Calculations on trigonal TlMgSbBr6 (space group P312) with PET-OMAD-S (machine-learned potential) yield a G_Hill of 5.81 GPa, a VRH Young's modulus of 15.60 GPa, an elastic tensor component C11 of 31.19 GPa, an elastic tensor component C12 of 19.11 GPa, an elastic tensor component C13 of 12.46 GPa and an elastic tensor component C33 of 15.27 GPa.
With PBEsol, we obtain for orthorhombic MoAsP (space group Pca2_1) ((001) biaxial strain, ε = -1%) an electronic density of states near the Fermi level (within about 0.4 eV) of 0.236 states/eV per atom, a strain energy per atom of 3.283 meV per atom and a direction-averaged in-plane stress σ_ip (positive for tension) of -3.465 GPa.
Calculations on orthorhombic KNa4I5 (potassium sodium iodide) (space group Immm) with PBEsol yield a K_0 of 16 GPa.
Calculations on cubic TaCoSi (tantalum cobalt silicide) (space group F-43m) with PET-OMat-S (machine-learned potential) yield a softest optical mode frequency at q = 0 (negative if unstable) of 254.3 1/cm.
Calculations on tetragonal PbZnTe2 (lead zinc telluride) (space group P4/mmm) with BEEF-vdW yield a volume per atom of 29.4 Å3/atom.
With PET-OMAD-S (machine-learned potential), we obtain for tetragonal intermetallic V2Ir3Hg (space group P4/mmm) (remark: without LO-TO splitting) a highest-frequency Γ mode without LO–TO splitting of 286 1/cm.
With SevenNet-l3i5 (machine-learned potential), we obtain for triclinic Ba2SrCaSe3S (space group P1) a K_0 of 40 GPa.
Calculations on monoclinic silicon (Si) (space group C2/m) ((010) biaxial strain, ε = +2.4%) with evGW@r2SCAN yield a computed lowest direct bandgap of 1.695 eV. Experimentally, unstrained Si (Fd-3m) has a smallest direct gap of 3.43 eV (0 K, at zone centre).
With EAM (force field), we obtain for orthorhombic intermetallic CoNi4Pd3 (space group Cmmm) a K_0 of 155 GPa.
With WC, we obtain for WPt6Ga (space group P4/mmm) an electronic density of states near the Fermi level (within about 0.2 eV) of 0.687 states/eV per atom.
Calculations on monoclinic MgAgAlSe3 (magnesium silver aluminum selenide) (space group Cm) (under uniaxial strain of -3% in the [010] direction, other dimensions fixed) with GW (G₀W₀@HSE06) yield a computed VBM–CBM gap of 2.45 eV.
Calculations on monoclinic C6H3Cl3 (space group C2/c) ((001) plane strained biaxially by -2.4%, remaining dimensions unchanged) with DSH yield a computed VBM–CBM gap of 6.48 eV.